Simulation summary

According to TASK, V_Ge near the SiO2/Si0.75Ge0.25(110) interface with Si0.75Ge0.25 coherently strained to Si (4.8 Å from interface 1 on the Si0.75Ge0.25 side, at a site with 1 Ge and 3 Si nearest neighbours) (remark: one site in one model; the carrier is trapped on other atoms nearby; the same calculation in HSE06 missed its lab check) has a (-1/-2) charge transition level above the VBM of Si0.75Ge0.25 of 0.48 eV.
At the HISS level, a Si vacancy near the interface of pseudomorphic Si on Si0.75Ge0.25(001) (2.0 Å deep on the Si side of interface 1, 4 Si bonds at the site) (remark: one site in one model; a nearby site is lower; a lower state of another sort isn't counted; the same calculation in HSE06 missed its lab check) shows a (+1/0) charge transition level above the VBM of Si0.75Ge0.25 of 0.23 eV and a (0/-1) charge transition level above the VBM of Si0.75Ge0.25 of 0.65 eV.
At the HISS level, the germanium interstitial (Ge_i) in the vicinity of the interface between HfO2/SiO2 and Si0.75Ge0.25(001) coherently strained to silicon (0.9 Å into the Si0.75Ge0.25 from interface 4, the lower (001) face of Si0.75Ge0.25 against SiO2, bonded to 3 O at charge +2, bonded to 2 Si at charge -1) (remark: one site in one model; a metastable level in HSE06; the same calculation in HSE06 missed its lab check) shows a (+1/0) charge transition level above the VBM of Si0.75Ge0.25 of 0.04 eV.